DFT results

SevenNet-l3i5 (machine-learned potential) predicts that BaNiS2 (space group P4/nmm) has a formation energy of -1.22 eV/atom.

r2SCAN gives Cd incorporated on the Ga sublattice (CdGa) in zinc-blende gallium antimonide (space group F-43m) (12.5% Cd) a cell length a of 6.175 angstrom, an avg. dopant–NN distance (4 neighbors) of 2.737 angstrom and an atomic volume change ΔΩ/Ω_0 of 2.036 %.

PBE+D3(BJ) gives SbSeI (space group Pnma) a calculated width of the largest electronic gap close to E_F of 1.313 eV and a calculated energy gap between occupied and unoccupied states of 1.313 eV. Measurements on SbSeI (Pnma) find a band gap of 1.61 eV (SbSI type).

PBEsol predicts that the (1 0 0) surface of CeRu2Si2 (space group I4/mmm) (4.2 Å film) has a surface energy per unit area of 2.19 J/m^2.